Computed values

r2SCAN gives Na8GdGa6Ge5O24(CH4)(BH4) (P2, #3) a mass per unit volume of 3.19 g/cm³, an energy above the convex hull of competing phases of 87 meV per atom and a cohesive energy of the solid of 4.48 eV atom⁻¹.

r2SCAN+U predicts that Al6Co2BeO12 (R-3m, #166) has an average volume per atom of 9.1 Å3/atom.